* cubic BaCl2 (111), 4.3 Å film: PBEsol CBM depth below vacuum 1.82 eV
* W4S3Se5 (space group Pm), neutral S-on-W antisite (site 2 of 4), 24-atom cell: PBEsol0 computed highest occupied to lowest unoccupied eigenvalue gap 0.985 eV
* AlAs2K2Na (010) (space group Ibam, no. 72), 22.7 Å film: PBE ⟨dNN⟩ 2.884 Å, film thickness (nucleus to nucleus) 20.37 Å, minimum distance between any two atoms 2.558 Å
* MoW (space group C2/m, no. 12), neutral W-on-Mo antisite (WMo) (next to 4 Mo and 4 W), 24-atom cell, Mo-rich: PET-OMat-S (machine-learned potential) formation energy E_f 0.01 eV
* Al11La3 (space group C2/m, no. 12), Sc incorporated on the La sublattice (ScLa) (site 2 of 2), 1 in 6: PBE (remark: doubtful: it includes the strain energy of another functional's geometry) substitutional energy 0.80 eV
* FeB-type SiTi (100) (space group Pnma, no. 62), 6.5 Å film: PBEsol surface energy σ 2.57 J m-2
* AlCuTe2 (space group P3m1, no. 156), Cl incorporated on the Te sublattice (ClTe) (next to 3 Al and 1 Cu), 25% Cl: PBEsol computed highest occupied to lowest unoccupied eigenvalue gap 0.000 eV
* NiSi4Ti (space group R-3m, no. 166): PBEsol cell length a 3.642 Å, length of lattice vector c 22.63 Å, theoretical density 4.195 g/cm^3, ⟨dNN⟩ 2.352 Å, minimum distance between any two atoms 2.283 Å
* Br3Cl3HfZr (space group P31m, no. 157), Se incorporated on the Cl sublattice (SeCl), 16.7% Se: PBE+D3(BJ) cell length a 6.594 Å, length of lattice vector c 6.154 Å, average distance from the impurity site to the 2 nearest atoms 2.550 Å, relative change in volume per atom 1.117 %
* GePd2Si (space group Pmn2_1, no. 31): PBE DOS within ~0.2 eV of EF 0.244 states/eV per atom
* Mg2O5Zn3 (space group Cm, no. 8), Ag incorporated on the Zn sublattice (AgZn) (site 3 of 3), 1 in 9: r²SCAN substitutional energy 4.14 eV
* KSbSe2 (001) (space group P2/c, no. 13), 6.3 Å film: HSE06@PBE CBM depth below vacuum 3.61 eV
* GaInO3 (0001) (space group R-3, no. 148), 18.8 Å film: PBE+D3 ionization potential (IP) 6.16 eV
* AsGaIn2P2 (010) (space group Imm2, no. 44), 6.1 Å film: vdW-DF-C09 (remark: doubtful: it includes the strain energy of another functional's geometry) surface energy σ 0.89 J m-2
* S2Se2SnTi, free-standing 2D crystal: r²SCAN DOS within ~0.4 eV of EF 0.186 states/eV per atom
* zincblende AlN (110), 9.3 Å film: r²SCAN CBM depth below vacuum 2.76 eV; vs lab value: AlN (P63mc): electron affinity = 1.9 eV
* GaIn3Se4 (space group P3m1, no. 156), neutral In-on-Ga antisite (InGa) (site 2 of 2), 48-atom cell: PBE+D3(BJ) average outward movement of the atoms coordinating the defect site 0.145 Å, greatest distance moved by any host atom 0.146 Å
* stishovite (O2Si), (001) slab, 9.4 Å film: HSE06@PBE ionization potential (IP) 8.12 eV; vs lab value: O2Si (amorphous): ionisation energy = 9.4 eV
* AlBAs2 (space group R3m), (11-20) surface, 5.5 Å film: LDA ionization potential (IP) 4.48 eV
* rutile-type IrO2: PBE formation energy per atom -0.83 eV atom⁻¹; vs lab value: formation enthalpy = -58 kcal/mol (298 K)
* Al6As2PSb3 (space group Pm, no. 6), neutral As-on-Al antisite (AsAl) (site 4 of 6), 48-atom cell: optB86b-vdW computed largest Eg near the Fermi energy 0.321 eV, computed highest occupied to lowest unoccupied eigenvalue gap 0.321 eV
* S3SeTaW (space group P3m1, no. 156), P incorporated on the S sublattice (PS) (site 1 of 3), 16.7% P: PBE+D3(BJ) DOS within ~0.4 eV of EF 0.414 states/eV per atom
* LiPSiZr (100) (space group P4/nmm, no. 129), 3.5 Å film: LDA ionization potential (IP) 3.97 eV
* w-BN (11-20) (space group P6_3mc, no. 186), 5.1 Å film: HSE06@PBE computed band gap 5.43 eV; vs lab value: bulk BN (h-BN, P63/mmc): band gap = 6.1 eV